trigonal BaZrV₂O₈ (space group P3̄m1); HSE06; calculated smallest direct gap: 4.525 eV; median energy of the optical transitions: 8.385 eV
tetragonal MgZn₄SSe₄ (space group I4̄m2), keeping the CdZn₄SSe₄ lattice; GW (G0W0 from HSE06); calculated band gap: 3.1 eV